First-principles data

We ran r²SCAN+rVV10//rev-vdW-DF2 on atomic H adsorbed on Ni-terminated δ-Ni2Si(100) (axes b < a < c) precovered with 7.6 H per nm² (1.05 nm² cell) (remark: the same calculation in rev-vdW-DF2 missed its lab check on clean surfaces) and found that its E_form (ref. H2(g)) is -0.24 eV and its ΔE_ads relative to the clean surface (positive = weaker adsorption) is 0.11 eV.

When Zn-on-Al substitutional defect near the amorphous Al2O3/amorphous InGa3Zn2O8 heterointerface (2.0 Å into the amorphous Al2O3 from interface 2, at a site bonded to 4 O, Fermi level at the VBM of amorphous InGa3Zn2O8, against hcp Zn and fcc Al) is calculated with DFT-r2SCAN (remark: one site in one model; not checked against measurements), the E_f (q = 0) is 5.47 eV and the E_f (q = -1) is 6.19 eV.